Compound	Case	Functional	Remark	Result
amorphous SiO2 with 4.1 Si-CH3 per nm²	C atom (in a molecule with no bond to the surface; bonded to H and 2 C; one of 5 alike) of intact adsorbed benzaldehyde, coverage 0.69 per nm²	PBEsol ΔSCF on r²SCAN+rVV10 geometries	not checked against measurements; one small patch, and a learned potential made the glass; at best metastable, as a reacted form is lower	core-level C 1s binding-energy shift (relative to C bonded to H and 2 C in gaseous benzaldehyde, a mean over 5 such atoms) -1.12 eV
rearranged form of bare β-Ga2O3(010), then modified (O replaced by 2 Cl: 0.7 per nm²)	recoil ejection of Cl from the surface, 1.37 nm² slab at 0 K, outermost Cl launched along the outward normal, 2 bonds to substrate Ga	r²SCAN molecular dynamics	not checked against measurements	outward kinetic energy left to the Cl once it has escaped (estimated after a recoil of 5.854 eV) 0.21 eV; outward kinetic energy left to the Cl once it has escaped (estimated after a recoil of 6.79 eV) 1.36 eV